Formula; Space group; Method; Enthalpy of formation [eV per atom]
Li4TaNb3O12; R3, #146; r²SCAN+rVV10; -2.87
Gd7YV8F48; Fm-3m, #225; r²SCAN+U; -3.75
YSc3O6; Ia-3, #206; DFT-PBEsol; -3.62
Sr4UN4; C2/m, #12; r²SCAN+rVV10; -1.14
Rh5Pb3; Pbam, #55; DFT-r2SCAN; 0.01
CaPb2; C2/m, #12; r²SCAN+rVV10; -0.45
Na2Pb2S3; R-3m, #166; r²SCAN+rVV10; -0.91
AcPtAl; P213, #198; DFT-r2SCAN; -1.12
Y3Ni7B2; P63/mmc, #194; DFT-r2SCAN; -0.48
BiVO4; Pbcn; DFT-r2SCAN; -2.11
ilmenite-type MgSnO3; R-3; DFT-HSE06; -2.13
RbAg2CuTe2; C2/m, #12; r²SCAN+rVV10; -0.42
Zr5BN4; C2/m, #12; DFT-r2SCAN; -1.71
AuSi31; Cm, #8; r²SCANh; 0.07
TiRh2; Cmmm; DFT-r2SCAN; -0.76
CrBe8Si7As12P4; P1, #1; DFT-r2SCAN; -0.29
Al16Sn7VO32; Cm, #8; DFT-r2SCAN; -2.69
TiP-type ZrP; -; DFT-r2SCAN; -1.56
Pd3Sn2P; Cmc21, #36; DFT-r2SCAN; -0.47
SrSc2Pt3; Pnma, #62; DFT-r2SCAN; -1.07
Cs2Pd3Te4; Fmmm, #69; r²SCAN+rVV10; -0.75
pyrochlore Mn2Sc2O7; -; DFT-r2SCAN; -2.87
Cu3O(BO3)F; P21/c; DFT-r2SCAN; -1.40
RhIr3; P-6m2, #187; DFT-r2SCAN; 0.06
Tb3Co2Ge4; C2/m, #12; DFT-r2SCAN; -0.67
Al3Se4; R-3m; r²SCAN+rVV10; -0.83
TaRhGa; P-62m, #189; DFT-r2SCAN; -0.57
Sc35FeSb18P18; P3m1, #156; DFT-r2SCAN; -1.33
CsTa(PO4)2; C2/m; DFT-HSE06; -2.60
HfZr; P4/mmm; DFT-r2SCAN; 0.08
scheelite-type NaTcO4; -; r²SCAN+rVV10; -1.81
Tl2Cu2GeSe4; Ibam, #72; r²SCAN+rVV10; -0.34